Calculated properties

BaCu3O4 (space group #65) (under biaxial strain of +3% in the (010) plane) was studied in PBEsol+D3(BJ), where its magnetic moment equals 0.06 μB/atom.

Mg2Cd4Se5Te (space group P3m1) was studied in PBEsol (remark: without LO-TO splitting), where its highest zone-center phonon equals 291 cm-1.

GaAlN2 (space group #8) was studied in r2SCAN, where its static dielectric constant equals 9.0.

Within LC-ωPBE+SOC, CsSrInBr6 (space group #149) is found to have a calculated smallest direct gap of 9.128 eV.

NiSn (space group #198) was studied in r²SCAN+SOC, where its density of states within about 0.2 eV of the Fermi level equals 0.397 states/eV per atom.

Within r2SCAN, Ir7Zn (space group #225) is found to have a resistivity at 300 K of 10.0 μΩ cm.

Within r2SCAN, Na3Br2Cl (space group #63) is found to have a density of 2.929 g/cm³, a mean distance to the nearest neighbour of 2.887 Å, a lattice constant a of 12.19 Å, a lattice constant b of 7.031 Å, a lattice constant c of 6.992 Å and a mean distance from the Na site to its 6 nearest neighbours of 2.926 Å.

Au6AgPd (space group Cmmm) (on the lattice of Au6LiAg) was studied in r2SCAN, where its density of states within about 0.2 eV of the Fermi level equals 0.298 states/eV per atom.

Within GAM, Ir2SnPb3 (space group #224) (+4.5% [001]/[110] shear strain) (remark: doubtful: the k-mesh, or the interpolation on it, may be too coarse; without LO-TO splitting) is found to have a highest zone-center phonon of 121 cm-1.

Within r2SCAN, ScAl2CNO (space group #166) (uniaxial [11-20] strain of -3%) is found to have an energy relative to the unstrained cell of 11.19 meV/atom and a uniaxial stress, positive in tension of -10.43 GPa.

Within PBEsol, Rb2HfBr4I2 (space group C2/m) (+2.4% uniaxial strain along [010], other dimensions held) is found to have a calculated band gap of 2.72 eV.

stannite Cu2HgGeS4 (space group I-42m) (+1% biaxial strain in the (110) plane) was studied in r2SCAN (remark: without LO-TO splitting), where its highest zone-center phonon equals 366 cm-1.

Mo (space group Im-3m) was studied in MS-PBEl, where its density of states within about 0.4 eV of the Fermi level equals 0.608 states/eV per atom.

Within PBEsol, B7P2N3Sb2 (space group #160) (remark: doubtful: the cell is unstable against strain in DFT) is found to have an elastic constant C11 of 34.66 GPa, an elastic constant C12 of 244.2 GPa, an elastic constant C13 of 137.3 GPa, an elastic constant C33 of 379.4 GPa and an elastic constant C44 of 16.59 GPa.

Within PET-OMAD-S (machine-learned potential), Hg7S5Se2 (space group #160) (remark: without LO-TO splitting) is found to have a highest zone-center phonon of 278 cm-1.

Na3SbSe4 (space group #121) was studied in PBEsol, where its lowest optical phonon at the zone centre (negative if imaginary) equals 28.14 cm⁻¹.